- β-SiC, Ni substituting for C, net charge +2, off-centre Ni in the optimised geometry, akin to an interstitial with an adjacent vacancy, scattering by mobile carriers omitted: r²SCAN + T-matrix and Boltzmann transport (remark: this method missed its lab check on dopants that give free carriers; the defect's scattering is probably a little low; may not be converged in the phonon mesh) lattice thermal conductivity at 300 K (1e17 defects/cm³) 502 W/(m K), lattice thermal conductivity at 300 K (1e18 defects/cm³) 477 W/(m K), lattice thermal conductivity at 300 K (1e19 defects/cm³) 360 W/(m K), lattice thermal conductivity at 300 K (1e20 defects/cm³) 177 W/(m K)